{"compound": "Mn2Fe3Pt4Ni3", "space_group": "Amm2, #38", "method": "PBE", "electronic density of states near the Fermi level (within about 0.4 eV) [states/eV per atom]": 1.018, "spin polarisation of the electronic states near the Fermi level [%]": -32.12, "largest on-site spin moment [Bohr magnetons]": 3.349}